Calculated properties

We ran r²SCAN+rVV10 on K2Y4C6Te5 in P-3m1 and found that its net moment is 0.00 μB per atom.
We ran hybrid DFT (HSE06) on UB4O8 in C2/c and found that its volume is 8.5 Å³ per atom.
When CuNbF8 in Cmmm is calculated with r²SCAN+rVV10, the density is 4.25 g/cm³ and the cohesive energy is 4.35 eV/atom.
When beryllium nitride in Pn-3m (NM calculation) is calculated with DFT (r2SCAN), the density is 2.75 g/cm³ and the cohesive energy is 5.11 eV/atom. When Be3N2 (α, cubic, Ia-3) is measured, the density is 2.71 g/cm³ (theoretical).
When RbNaDy2O4 in R-3m is calculated with DFT (r2SCAN), the density is 6.72 g/cm³ and the energy above competing phases is 7 meV/atom.
When Mg3Pt4Ag2Ga2Bi in I4/mmm is calculated with DFT (r2SCAN), the energy of formation is -0.54 eV per atom.
We ran DFT (r2SCAN) on VFePt2 in P4/mmm and found that its energy of formation is -0.49 eV per atom.
We ran r²SCAN+U on nickel aluminate in P1 and found that its largest atomic moment is 1.67 μB, its magnetisation is 0.00 T and its lead of parallel spins over the best other order is -10 meV per magnetic atom.
We ran HSEsol on Mg9Zn2GaSe12 in Cm and found that its theoretical band gap with spin-orbit coupling is 1.24 eV, its density is 3.75 g/cm³ and its energy above competing phases is 75 meV/atom.
We ran DFT (r2SCAN) on Ba2ScGaSnO3 in P4/nmm and found that its volume is 19.9 Å³ per atom.
When Al5V5O20·H2O in P1 is calculated with DFT (r2SCAN), the shear modulus is 18 GPa and the Young's modulus is 39 GPa.
We ran HSEsol on Li6TlSn8Br24 in C2 and found that its energy of formation is -1.03 eV per atom.
When the (121) surface of Sr6PbGeO2 in Cmcm is calculated with DFT (r2SCAN) (remark: on (121), with the saddle 0.45 eV below the gas), the barrier to splitting gaseous NH3 in r2SCAN is 0.00 eV.
When a (1 1 6) slab of silver iodide in P4/nmm is calculated with r²SCAN+rVV10 (remark: perhaps lowered by a distortion), the surface energy is 0.26 J/m².
We ran DFT (r2SCAN) on InAl3P4 in P63mc and found that its energy of formation is -0.64 eV per atom.
We ran DFT (r2SCAN) on LiZrNiIn in F-43m and found that its bulk modulus is 112 GPa.
When the (001) surface of Ni6IrZn3Ga2 in P1 is calculated with DFT (r2SCAN) (remark: on the NiIrZnGa side of (001), next to Ir), the barrier to splitting gaseous CH4 in r2SCAN is 0.55 eV and the transition-state energy for splitting CH4 in r2SCAN is 0.55 eV.
When Nb3C2HS in P-3m1 is calculated with DFT (r2SCAN), the energy of formation is -0.70 eV per atom.
When CoNiBeSi in F-43m is calculated with DFT (r2SCAN), the density is 6.61 g/cm³, the energy above competing phases is 8 meV/atom, the cohesive energy is 4.96 eV/atom and the states at Fermi level is 0.21 per eV per atom.
When InGaO3 in R-3 is calculated with the study of doping limits (r²SCAN, against HSE06's band edges), the n-type doping limit below the conduction-band bottom is -1.11 eV and the p-type doping limit above the valence-band top is 1.36 eV.
We ran DFT (r2SCAN) on Co4Pt in I4/m and found that its net moment is 1.61 μB per atom.
When KHfTa2N4 in P-3m1 is calculated with DFT-PBEsol, the volume is 12.1 Å³ per atom.
We ran hybrid DFT (HSE06) on Sr16UTa6TcO24N8 in P2 and found that its theoretical band gap is 2.17 eV.
When Cu2MgSiSe3S in Cm is calculated with r²SCANh, the net moment is 0.00 μB per atom.